Calculated properties

| crystal | symmetry | case | functional | result |
|---|---|---|---|---|
| MgVO3 | Cmcm | - | HSE06 hybrid DFT | formation energy -2.79 eV/atom |
| Cs2TiP2 | Ibam | vanadium incorporated on the Ti sublattice, 1 in 6 | HSE06 hybrid DFT | substitution energy 0.90 eV |
| Si11C3 | Cm | Sb incorporated on the Si sublattice (Sb_Si) (site 7 of 11), 1 in 33 | HISS+SOC | density of states within about 0.4 eV of the Fermi level 0.086 states/eV per atom |
| BaGeOsO6(11-20) slab | P312 | 5.2 Å film | r²SCAN+rVV10 | electron affinity 3.67 eV |
| SrCu2O2 | I41/amd | Zn incorporated on the Cu sublattice (Zn_Cu), 1 in 12 | HSE06 hybrid DFT | substitution energy 1.20 eV |
| CoPtCu(110) slab | I4mm | 11.3 Å film | r2SCAN meta-GGA | net magnetic moment 0.76 μB/atom |
| Ba5Mg(100) slab | C2/m | 6.8 Å film | HSE06 hybrid DFT | density of states within about 0.2 eV of the Fermi level 1.656 states/eV per atom |
| MgNbCo2(110) slab | Fm-3m | 8.4 Å film | r²SCAN+rVV10 | surface energy 2.37 J/m2 |